Calculated properties

β-Si3N4, interstitial N, charge 0, spin 1/2, about Cs symmetry, nucleus: N with 1 N at 1.31 Å and 2 Si at 1.70 to 1.75 Å, part of the defect, 1.31 Å from the atom with the most spin
functional: DD-PBE0 on HSE06 geometries
¹⁴N isotropic hyperfine coupling constant: 12.5 MHz
dipolar hyperfine coupling T of ¹⁴N (A∥ = A_iso + 2T): 20.9 MHz
integrated spin magnetization in the atom's Voronoi volume: 0.382 electrons